We ran r2SCAN on GdInTeO6 (space group P312) and found that its on-site magnetic moment m_Gd is 6.88 μB.
When FrAmCl3 (space group I4/mcm) is calculated with r²SCAN+rVV10, the on-site magnetic moment m_Am is 6.50 μB.
We ran r2SCAN on VMnCoGa (space group P-43m) and found that its on-site magnetic moment m_V is -1.16 μB.
We ran r²SCAN+U+rVV10 on CsCoFe2Cl8 (space group P-1) and found that its on-site magnetic moment m_Co is -2.63 μB and its on-site magnetic moment m_Fe is 3.70 μB.
When Fe5Ni2Ir (space group I4/mmm) is calculated with r2SCAN, the on-site magnetic moment m_Ni is 0.89 μB and the on-site magnetic moment m_Ir is 0.81 μB.
We ran r2SCAN on InTiSe2 (space group R-3m) and found that its on-site magnetic moment m_Ti is 0.17 μB.
We ran r²SCAN+rVV10 on Mn3VSe8 (space group R-3m) and found that its on-site magnetic moment m_Mn is 3.31 μB and its on-site magnetic moment m_V is 1.45 μB.
When MgHfCu2 (space group P4/mmm) is calculated with r2SCAN, the on-site magnetic moment m_Hf is 0.15 μB.